DFT results

aqueous oxidation of the Si-C bond of SiF3-CH3 (a cluster model of a low-k organosilicate) by HO2⁻, 3 additional explicit water molecules, 1 M etchant, stepwise oxidation
functional: ωB97M-V/C-PCM//B3LYP-D4
remark: this method missed its lab check; B3LYP-D4 and ωB97M-V disagree, so the saddle may be misplaced; probably too high, as this functional overestimates saddles with a long O-O bond
Gibbs free energy barrier at 25 °C (largest rise from the reactants or any preceding minimum, including off-path minima): 139.0 kJ/mol
common logarithm of the transition-state theory (TST) rate per bond per second in 1 molar etchant at 25 °C: -11.5

aqueous conversion of [WO2(C6H6O7)(OH)]⁻ (distorted octahedral, singlet, ligand bound by 1 alcohol O and 2 carboxyl O, protonated at carboxyl O ×2) to [WO(C6H5O7)(OH)2]⁻ (octahedral, singlet, ligand bound by 1 alcohol O and 2 carboxyl O, protonated at carboxyl O), balanced by liquid water; ligand, in any protonation state: citrate
functional: r2SCAN-D4/SMD//B3LYP-D4 with no outer waters
remark: not checked against measurements
ΔG⦵ at 25 °C: -11.7 kJ/mol

AlB2-type lutetium diboride, DFT-r2SCAN optimised crystal structure
functional: r2SCAN + spin-orbit coupling
mean Fermi velocity vF: 7.59 ×10⁵ m/s

Nb2N (niobium subnitride) (P-31m), nickel diffusion via vacancies, substitutional on the Nb site, paired with V_Nb
functional: PBEsol on r2SCAN geometries
remark: the same calculation in r2SCAN missed its lab check
extrinsic diffusion activation energy (fixed vacancy concentration): 2.56 eV

ZnInGaO4 (IGZO) (R3m), Rh_Ga, chemical potentials referenced to the elemental phases
functional: rev-vdW-DF2 with HSE06 band edges
remark: not checked against measurements
formation energy (EF = Eg/2): 4.84 eV
lowest-formation-energy charge state at midgap: 1 e

Ir (Fm-3m), free-standing 0.65 nm diameter [100] nanowire, 9 atoms per repeat, 300 K, current along the wire
functional: PBEsol on rescaled r2SCAN geometries
remark: not checked against measurements; functionals differ widely on its moments; its moments gain little, and may vanish with more k-points
ballistic conductance: 4.04 G₀
ballistic conductance normalised to cross-sectional area: 0.946 ×10¹⁵ S/m²
specific ballistic conductance (G/A) divided by its bulk value: 0.460
σ/σ_bulk in the constant relaxation time approximation with τ = τ_bulk: 0.166

gaseous WF4
functional: ωB97M(2)//PBE0-D3(BJ)
singlet → triplet spin-state energy ΔE: 64.7 kJ/mol

polar orthorhombic (Pca21) HfO2 with 6.25% Ce on the cation sites, the dopants filling adjacent cation planes in turn, normal to the b axis, no external stress, supercell composition Hf30Ce2O64
functional: r2SCAN+rVV10
average effective coordination number of Ce: 6.7
average bond length of Ce: 2.263 Å
average effective coordination number of Hf: 6.8
average bond length of Hf: 2.134 Å
average effective coordination number of O: 3.4
average bond length of O: 2.138 Å

3C-carborundum (F-43m), In_C
functional: HSE
remark: a charge may not be stable; not checked against measurements
highest stable defect charge state: 4 e

otherwise H-covered Si(001)-2×1, with its top two layers of Ge, reaction Cl* + H* → HCl(g) (recombinative desorption; both atoms leave one Ge atom) with both atoms from the first of two neighbouring top atoms that aren't dimerised (GeH-Cl and GeH-H), surface cell area 2.36 nm²
functional: transition-state theory on RPBE//r2SCAN+rVV10
remark: r2SCAN+rVV10 missed its lab check on barriers
log10(k/s⁻¹) at 400 °C: 2.8
log10(k/s⁻¹) at 600 °C: 5.3
log10(k/s⁻¹) at 800 °C: 7.0
log10(k/s⁻¹) at 1000 °C: 8.1

PtYP (P-6m2)
functional: r2SCAN + Boltzmann transport with electron-phonon scattering
remark: this method missed its lab check on Hall coefficients for a constant mean free path
low-field ordinary Hall constant at 295 K for a field applied along the a direction (positive if hole-like): -1.36 ×10⁻¹⁰ m³/C
normal Hall coefficient at 295 K in a weak magnetic field parallel to c (negative for n-type conduction): 13.9 ×10⁻¹⁰ m³/C
ordinary ⟨RH⟩ (295 K, B → 0, orientation average): 3.72 ×10⁻¹⁰ m³/C
μ_Hall (295 K, e-ph scattering only, from direction-averaged quantities): 14 cm²/(V s)

elementary step CHCHCCHC* + * → CHCCHC* + CH* on Co(0001)
functional: RPBE//rev-vdW-DF2
remark: not checked against measurements
reaction energy with each species adsorbed separately: 0.17 eV